Calculations on cubic Mg2Ni6B [Fm-3m, cubic] with DFT-r2SCAN yield a V/N of 11.2 Å³ per atom.
Calculations on Li2FeTiO4 [Cm] with r2SCAN+U yield a V/N of 9.2 Å³ per atom.
Calculations on monoclinic LaY2Co2 [C2/m, monoclinic] with DFT-PBEsol yield a ΔEf of -0.14 eV/atom.
Calculations on orthorhombic GdPt5B2 [Cmc2_1, orthorhombic] with DFT-r2SCAN yield a V/N of 15.0 Å³ per atom.